Within r2SCAN, ZrSi in #141 is found to have a bulk modulus B0 of 149 GPa.

V₅MoGe₂ in #115 was studied in isotropic Eliashberg theory in PBEsol, where its Tc (isotropic Migdal–Eliashberg) equals 22.5 K.

Within r2SCAN, a (101)-oriented surface of CaB₂C₂ in #140 is found to have a specific surface energy of 1.49 J/m^2.

Within r2SCAN+rVV10, ordered Cd₀.₅Zn₀.₅Sb₂ in #14 is found to have an E_f of -0.05 eV atom⁻¹.